First-principles data

GGA-PBEsol predicts that a slab model of the (10-10) surface of ScRuIn (roughly 11 angstroms thick, using the ordered phase's crystallographic axes, outermost indium atoms replaced by germanium) has a density of states N(E) averaged over approximately EF ± 0.2 eV of 0.699 states/eV per atom.

HISS+SOC predicts that a sheet of Pt4S3Se3Te2 [Cm] (2 layers) has a computed minimum vertical band gap of 0.699 eV.

GGA-PBEsol gives Pb6Se5S [P-62m, no. 189] an aggregate shear-wave velocity VS of 1.703 km/s and a θD^el of 185.9 K.

HSE predicts that Hg3SeTe2 (010) [Imm2, no. 44] (20.3 Å thick) has an ionization potential of 5.30 eV.

PET-OMat-S (machine-learned potential) gives Na substituting for Li in layered LiRhO2 (substituted fraction x = 1/13) an energy of substitution of 0.63 eV.

r²SCAN gives Rb2ThSnS4 [P2/m] a computed widest band gap in the vicinity of the Fermi level of 1.692 eV and a computed E_gap (HOMO-LUMO) of 1.692 eV.

HSE predicts that As substituting for Te (site 2 of 3) in SnSiTe3 [P-1, no. 2] (substituted fraction x = 1/18) has a computed E_gap (HOMO-LUMO) of 0.000 eV.

GGA-PBEsol gives YZr5N6 [C2/m, no. 12] a density of states N(E) averaged over approximately EF ± 0.4 eV of 0.302 states/eV per atom.

HSE predicts that Fe substituting for Ti (14-fold site) in HfTi4N [P-1, no. 2] (substituted fraction x = 1/24) has a density of states N(E) averaged over approximately EF ± 0.4 eV of 0.511 states/eV per atom, a degree of spin polarisation around EF of 2.16 %, a total magnetic moment per cell of 3.413 Bohr magnetons and a largest local spin magnetic moment μ_spin of 2.837 Bohr magnetons.

r²SCAN predicts that Al substituting for Cd (next to 3 S and 1 Se) in Cd6S4SeTe [R3, no. 146] (substituted fraction x = 1/12) has an a-axis lattice constant of 7.380 Å, a c-axis lattice parameter of 20.77 Å, an average distance from the dopant site to its 4 nearest neighbors of 2.344 Å and a ΔV_atom/V_atom of -0.754 %.

r²SCAN predicts that Mn2Co4AlGe [R-3m, no. 166] has a density of states N(E) averaged over approximately EF ± 0.4 eV of 0.511 states/eV per atom, a degree of spin polarisation around EF of 40.74 % and a largest local spin magnetic moment μ_spin of 3.075 Bohr magnetons.

GGA-PBEsol gives Ge substituting for In in InGaAl2Sb4 [P-42m, no. 111] (substituted fraction x = 1/6) an energy of substitution of 0.33 eV.